Formula, Symmetry, System, Method, Remark, Result
Fe5Si(010) surface, "Cmmm, #65", film thickness 5.9 Å, DFT-HSE06, doubtful: it includes the strain energy of another functional's geometry, specific surface energy 2.6 J m⁻²
Mg2Ge3O8, "C2/m, #12", -, HSE12s, -, electron effective mass m* 0.35 mₑ
NaSr3Sb2H(010) surface, "Immm, #71", film thickness 12.2 Å, DFT-PBEsol, -, specific surface energy 0.7 J m⁻²
L12 NbRu3, -, "point defect Ag_Ru, 1 out of 24", DFT-r2SCAN, -, a-axis lattice constant 3.879 Å; mean dopant–neighbour distance over the 12 closest atoms 2.787 Å; atomic volume change ΔΩ/Ω_0 0.548 %
Zr4GaSi, "I422, #97", "neutral point defect Va_Zr, supercell size: 24 atoms", HISS, -, DOS within ~0.4 eV of E_F 0.635 states/eV per atom
MgCu2Zn3O6, P31m, -, DFT-r2SCAN, -, net magnetization 0.2 μB/atom
RuPSe, P21/c, -, DFT-HSE06, -, calculated band gap E_g 0.8 eV
Mg2HfGa5, P-1, -, DFT-r2SCAN, doubtful, DOS within ~0.4 eV of E_F 0.333 states/eV per atom
tetragonal YOCl, P4/nmm, "(100) surface, 5.8 Å film", DFT-PBEsol, -, VBM depth below vacuum 5.8 eV
W6Si3C2N, "P2, #3", -, DFT-r2SCAN, -, enthalpy of formation 0.1 eV atom⁻¹
BaClBr, Pnma, "neutral Ba vacancy, 24-atom cell, from the pure elements", SevenNet-l3i5 (machine-learned potential), -, defect formation energy 7.4 eV
Sc5CSe4, "I4/m, #87", "point defect Br_Se, 1 out of 12", DFT-r2SCAN, -, a-axis lattice constant 8.488 Å; cell parameter along the c axis 5.311 Å; mean dopant–neighbour distance over the 6 closest atoms 2.869 Å; atomic volume change ΔΩ/Ω_0 0.546 %
ScFeAl5, "P4/mmm, #123", "point defect Mo_Fe, 1 out of 4", DFT-PBEsol, -, ΔE_sub 1.8 eV
CaRuNiGa2, I-4m2, -, DFT-HSE06, doubtful: it includes the strain energy of another functional's geometry, enthalpy of formation -0.4 eV atom⁻¹
Sr2AuSb(110) surface, "Fm-3m, #225", film thickness 11.0 Å, DFT-r2SCAN, -, calculated band gap E_g 0.6 eV
BaZnAlSi2, "I-4m2, #119", -, MACE-MPA-0 (machine-learned potential), doubtful: it relaxed to a cell whose proportions differ from the given one's by over 8%, compression modulus 49 GPa
PtPdNi2, "P4/mmm, #123", -, PBEsol+DMFT, -, largest paramagnetic-state d-shell local moment at long times 0.402 μB; maximum instantaneous local moment of a d shell 1.062 μB
In5GaP5As, Pmm2, "neutral P vacancy (site 4 of 5), 24-atom cell", DFT-r2SCAN, "doubtful: the moment doesn't fit the electron count, so bands are partly filled on this k-mesh", total spin moment per cell 0.852 μB; maximum site-projected spin moment 0.104 μB
K2Al2SeSTe2, "C2, #5", -, DFT-HSE06, -, enthalpy of formation -1.1 eV atom⁻¹
LaZr4Se8, "R-3m, #166", "point defect Te_Se (3-fold site), 1 out of 16", DFT (LDA), -, DOS within ~0.4 eV of E_F 0.452 states/eV per atom
KBrF6, R-3m, "Rb substituting for K, 1 in 8", DFT-HSE06, -, ΔE_sub -0.1 eV
CaAu2Zn5, "Immm, #71", "neutral point defect Au_Zn (10-fold site), supercell size: 24 atoms", DFT-r2SCAN, -, DOS within ~0.4 eV of E_F 0.366 states/eV per atom
Na2HgF4(010) surface, "C2/m, #12", film thickness 6.8 Å, BEEF-vdW, -, CBM depth below vacuum 4.4 eV
Co2Ni, "I4/mmm, #139", -, PET-OMat-S (machine-learned potential), without LO-TO splitting, highest-frequency Γ mode without LO–TO splitting 261 cm⁻¹